First-principles data

interstitial silicon impurity just beneath the (10-11) face of ruthenium, 1.5 silicon atoms per nm², in the most stable of the sites lying 2.15 to 4.3 Å under the surface by rev-vdW-DF2 (remark: metastable, as a structure with a displaced host atom lies over 1 eV lower) -> maximum relaxation distance of any host atom 0.99 Å, elastic strain energy stored in the host lattice 5.90 eV
bare (0001)-oriented cobalt surface, ordered monolayer of the phosphonic acid C7H9O3P (R-PO(OH)2 → RPO3H* + ½ H2, R = benzyl) by optB88-vdW on rev-vdW-DF2 geometries (remark: not checked against measurements; a small difference, which magnifies errors) -> differential reaction energy per molecule from 3.17 to 3.81 molecules/nm² (negative = favorable) -2.6 eV, differential reaction energy per molecule from 3.81 to 4.76 molecules/nm² (negative = favorable) -2.7 eV
bixbyite In$_2$O$_3$ (No. 206), N$_{\mathrm{O}}$-Al$_{\mathrm{In}}$ complex, charge 0, C1 symmetry, local vibrational mode: the 3rd highest of 3, in a phonon gap by r2SCAN (remark: its lab check passed, but had no case like this) -> change in harmonic vibrational frequency on ¹⁵N labelling of the ¹⁴N atom of the defect -0.4 cm-1, harmonic wavenumber shift Δν for ¹⁸O-for-¹⁶O substitution at one oxygen atom 2.01 Å from the defect's aluminum -4.1 cm-1
fluorine interstitial defect in a-Ga-Zn-O, Ga/Zn = 5/1, site where it relaxes to a fluoride ion in charge state -1, F coordinated to two Ga atoms at 1.94 and 1.96 Å, E$_F$ at the CBM, relative to ½F$_2$ by HSE06 (remark: a learned potential made the glass; not checked against measurements; one site in one model) -> charged-state formation energy (q = -1) -3.55 eV
reaction MoH* → Mo* + H* on Mo/Si-terminated tetragonal MoSi2(110) by rev-vdW-DF2 (remark: this method missed its lab check) -> activation energy from the adsorbed reactant 0.32 eV
polar orthorhombic (Pca21) Hf0.25Zr0.75O2 with Si on 6.25% of the cation sites, stress-free, one quasi-random Zr23Hf7Si2O64 cell by r2SCAN (remark: a more distorted form of the stress-free polar phase is lower) -> ⟨ε^S⟩, static relative permittivity 28.7, clamped static relative permittivity along a (long axis) 20.4, static dielectric constant along b at fixed strain 31.4, low-frequency dielectric constant along [001], the polar axis, at constant strain 34.2
SiHI$_2$ on Si-terminated tetragonal WSi$_2$(112) with 6.4 preadsorbed Br atoms per nm², A = 1.24 nm² by r2SCAN+rVV10//rev-vdW-DF2 (remark: the same calculation in rev-vdW-DF2 missed its lab check on clean surfaces; the surface itself rearranges; the layer rearranges into a higher form than its reference, and a lower one may exist; the layer has a lower arrangement that the search missed) -> energy of formation from HI(g), SiH$_4$(g) and H$_2$(g) -1.59 eV
bare Pt(111), N atom (bonded to 2 C and Hf; one of 2 alike) of intact adsorbed Hf(NMe2)4, coverage 0.94 per nm² by RPBE ΔSCF on r2SCAN+rVV10 geometries (remark: not checked against measurements) -> N 1s CLS (reference: N bonded to 2 C and Hf in gaseous Hf(NMe2)4, adsorbate-free surface WF added) 0.05 eV